Simulation summary

ωB97M-V//ωB97X-D3(BJ) predicts that the gas-phase dissociation SeMeBr → SeBr + CH3 (remark: not checked against measurements) has a bond dissociation energy at 0 K of 2.54 eV.
ωB97M-V//ωB97X-D3(BJ) gives the gas-phase dissociation Al(NEtMe2) → Al + NEtMe2 (remark: not checked against measurements) a bond dissociation energy at 0 K of 0.59 eV.
ωB97M-V//ωB97X-D3(BJ) gives the gas-phase dissociation Sc(SiMe3)Cl2 → Sc(SiMe3)Cl + Cl (remark: not checked against measurements) a bond dissociation energy at 0 K of 5.18 eV.
B2GP-PLYP-D3(BJ)//ωB97X-D3(BJ) predicts that the gas-phase dissociation Si(NMe2)(OMe) → Si(NMe2) + OCH3 (remark: not checked against measurements) has a bond dissociation energy at 0 K of 4.56 eV.
PBE0-D3(BJ)//ωB97X-D3(BJ) gives the gas-phase dissociation MoOCl(NMe2) → MoOCl + NMe2 (remark: not checked against measurements; a ground state's spin is unsure) a bond dissociation energy at 0 K of 3.27 eV.
B2GP-PLYP-D3(BJ)//ωB97X-D3(BJ) gives the gas-phase dissociation GeMe3(OMe) → GeMe2(OMe) + CH3 (remark: not checked against measurements) a bond dissociation energy at 0 K of 3.37 eV.
r²SCAN-D4//ωB97X-D3(BJ) predicts that the gas-phase dissociation CHF2CF2 → CHF2 + CF2 (parent molecule: 1,1,2,2-tetrafluoroethyl radical) (remark: not checked against measurements) has a bond dissociation energy at 0 K of 2.47 eV.
CCSD(T)//ωB97X-D3(BJ) gives the dissociation of SiHFBrI into SiFBrI and H in the gas phase (remark: not checked against measurements) a bond dissociation energy at 0 K of 3.83 eV.
ωB97M-V//ωB97X-D3(BJ) predicts that the gas-phase dissociation SiF2(OSiMe3) → SiF(OSiMe3) + F (remark: not checked against measurements) has a bond dissociation energy at 0 K of 4.37 eV.
CCSD(T)//ωB97X-D3(BJ) predicts that the dissociation of AlCl(NH2) into Al(NH2) and Cl in the gas phase (remark: not checked against measurements) has a bond dissociation energy at 0 K of 3.26 eV.
PBE0-D3(BJ)//ωB97X-D3(BJ) gives the gas-phase dissociation AcOEt → CH3CHOC(O)CH3 + H (parent molecule: ethyl acetate) (remark: not checked against measurements) a bond dissociation energy at 0 K of 3.92 eV.
CCSD(T)//ωB97X-D3(BJ) gives the gas-phase dissociation InO → In + O (remark: not checked against measurements) a bond dissociation energy at 0 K of 3.29 eV.